Simulation summary

According to r2SCAN+rVV10, the reaction O-H* + O-Mg(C5H5)* → (O)2Mg* + CpH (later ligand exchange; following O-H* + MgCp2 → O-Mg(C5H5)* + CpH; the grafted Mg is bonded to two O and one OH of the surface) on hydroxylated m-HfO2(-111) (2.3 terminal OH nm⁻², 2.3 bridging OH nm⁻²) (1.31 nm² cell) (remark: charges from the smooth valence density) has a net charge on the reacting Hf atom from Bader analysis of the transition state of 2.64 e, a net charge on the reacting O atom from Bader analysis of the transition state of -1.27 e, a net charge on the reacting H atom from Bader analysis of the transition state of 0.33 e and a net charge on the reacting Mg atom from Bader analysis of the transition state of 1.67 e.